crystal & space group & theory & result \\
\hline
Cu₅SnO₄(BO₃)₂ & P2₁/c, monoclinic & DFT-r2SCAN & magnitude of the spin contribution to the copper magnetic moment in the presence of SOC 0.65 Bohr magnetons; net spin moment with SOC 1.00 μB per formula unit \\
Gd₂SnS₅ & Pbam, orthorhombic & DFT-r2SCAN & magnitude of the spin contribution to the gadolinium magnetic moment in the presence of SOC 6.95 Bohr magnetons \\
PbNiSi2O6 & C2/c & r²SCAN+U & magnitude of the spin contribution to the nickel magnetic moment in the presence of SOC 1.73 Bohr magnetons \\
ZrVSn & P4/nmm, tetragonal & DFT-r2SCAN & magnitude of the spin contribution to the vanadium magnetic moment in the presence of SOC 1.71 Bohr magnetons \\
RaZnCm₂S₅ & I4/mcm, tetragonal & DFT-r2SCAN & size of the spin moment μ_S per curium atom with spin-orbit interaction included 6.52 Bohr magnetons \\
Na3Y2TiTe6 & C2/m & r²SCAN+rVV10 & magnitude of the spin contribution to the titanium magnetic moment in the presence of SOC 0.93 Bohr magnetons \\
Gd₃MnI₃ & P2₁/m, monoclinic & r²SCAN+rVV10 & magnitude of the spin contribution to the gadolinium magnetic moment in the presence of SOC 7.38 Bohr magnetons; magnitude of the spin contribution to the manganese magnetic moment in the presence of SOC 3.48 Bohr magnetons \\
OsCl4F2 & P-1 & r²SCAN+rVV10 & magnitude of the spin contribution to the osmium magnetic moment in the presence of SOC 0.85 Bohr magnetons; net spin moment with SOC 1.90 μB per formula unit \\